{"compound": "platinum", "space_group": "Fm-3m, #225", "system": "B step edge (close-packed, triangular microfacet) on the (111) face, unreconstructed, one layer high, from the vicinal (221) surface with terraces 8.0 Å wide", "method": "LDA on rescaled PBEsol geometries", "remark": "the same calculation in r2SCAN+rVV10 missed its lab check", "step formation energy per period [meV]": 381, "step formation energy per length [meV/Å]": 138.2}
{"compound": "amorphous In-Ga-Zn oxide (In:Ga:Zn = 1:3:6)", "system": "O atom (bonded to 1 In and 3 Zn; 3.87 Å from the defect) at interstitial H (charge +1; as a hydroxyl; nearest metals Zn at 2.3 Å, Zn at 2.4 Å, Zn at 2.5 Å, Zn at 2.6 Å and In at 2.8 Å)", "method": "DFT (r2SCAN)", "remark": "such values missed their lab check; a learned potential made the glass; includes a lasting rearrangement of the glass; the sign means little, as η is near 1", "quadrupole coupling C_Q of ¹⁷O [MHz]": 1.85, "field-gradient asymmetry η": 0.96}